Simulation summary

[PBEsol] zinc-blende indium(III) phosphide (space group F-43m), Re_In center, neutral charge state (remark: from a small supercell, whose images affect the defect strongly): on-site force constant of Re (in any direction) = 22.1 eV/Å²